Crystal	Symmetry	Theory	Remark	Result
tetragonal Pr5Rh4Sn10	P4/mbm, no. 127	r²SCAN	4f levels left out	calculated band gap E_g 0.00 eV
trigonal BiRhSbO6	P-31c, no. 163	r²SCAN	-	bulk modulus K 124 GPa
triclinic C30H18N6O4S12	P-1, no. 2	r2SCAN+rVV10	-	formation energy 0.02 eV atom⁻¹
trigonal ScZrN	P3m1, no. 156	r²SCAN	-	PDOS(E_F) of scandium 3d orbitals per eV per atom of Sc 0.42; PDOS(E_F) of zirconium 4d orbitals per eV per atom of Zr 0.85; PDOS(E_F) of nitrogen 2p orbitals per eV per atom of N 0.10
hexagonal Sc3Pt3Zn2	P63/mcm, no. 193	r²SCAN	-	absorption cross section per unit volume of a small sphere in water from 400 to 700 nm 20 μm²/μm³; absorption cross section per unit volume of a small sphere in water from 700 to 1350 nm 3.7 μm²/μm³
Ca2Ni3RhSi4	P-4m2	r²SCAN	-	formation energy -0.73 eV atom⁻¹
tetragonal Cs4KCr3Cl12	I4/mmm, no. 139	r2SCAN+U+rVV10	-	in-plane electron effective mass m*_ab 1.3 m_0; electron effective mass along c 0.44 m_0
tetragonal ordered In0.5Al0.5Te	I-42d, no. 122	r2SCAN+rVV10	-	atomic volume 32.9 Å³/atom
ScCu4Al	F-43m	r²SCAN	-	Re(ε) at 633 nm -22; imaginary relative permittivity (2nk) at 633 nm 25
trigonal AgZnCrF6	P-31c, no. 163	r2SCAN+U	-	Bader partial charge averaged over Ag sites 0.85 e; Bader partial charge averaged over Zn sites 1.52 e; Bader partial charge averaged over Cr sites 2.05 e; Bader partial charge averaged over F sites -0.74 e
YNiAuSi2	I-4m2	r²SCAN	-	yttrium 4d occupation number per atom 2.2; DOS-weighted average of E − E_F over occupied Y 4d states -2.91 eV; nickel 3d occupation number per atom 8.9; DOS-weighted average of E − E_F over occupied Ni 3d states -1.86 eV; gold 5d occupation number per atom 9.5; DOS-weighted average of E − E_F over occupied Au 5d states -6.25 eV
hexagonal CaVGe3	P63/mmc, no. 194	r²SCAN	-	PDOS(E_F) of calcium 3d orbitals per eV per atom of Ca 0.10; PDOS(E_F) of vanadium 3d orbitals per eV per atom of V 1.16; PDOS(E_F) of germanium 4s orbitals per eV per atom of Ge 0.020; PDOS(E_F) of germanium 4p orbitals per eV per atom of Ge 0.16
PtSO4	Ibam	r2SCAN+rVV10	-	spin-orbit-corrected cohesive energy E_coh 4.33 eV atom⁻¹
Ba2AlBiAs	P21/m	r2SCAN+rVV10	-	DOS at E_F 0.39 per eV per atom
rhombohedral Mg2SnN	R-3m, no. 166	r²SCAN	-	DOS at E_F 0.24 per eV per atom
tetragonal Y2Pt4GaGe3	P-4m2, no. 115	r²SCAN	-	hyperbolic window width 0.00 eV; avg. Im ε_inter for λ from 800 to 2500 nm 31